ReNb₂WSe₈ in P6̄m2, No. 187 | rev-vdW-DF2 | DOS near EF (about ±0.4 eV): 0.570 states/eV per atom
MnFe₈Pt₂Pd in Amm2, No. 38, +2.25% shear strain between [001] and [010] | r2SCAN (remark: not the ground state; doubtful: the cells may differ in a second way, such as a distortion that only some of them made, so their differences needn't come from the stated change) | DOS near EF (about ±0.4 eV): 0.636 states/eV per atom
ZrTiNi₄Te₆ in Pm, No. 6 | optB88-vdW | DOS near EF (about ±0.4 eV): 0.814 states/eV per atom
Co₂PtNi₈ in C2/m, No. 12 | optPBE-vdW | DOS near EF (about ±0.4 eV): 1.335 states/eV per atom | degree of spin polarisation around EF: -59.50 % | largest on-site spin moment: 1.726 Bohr magnetons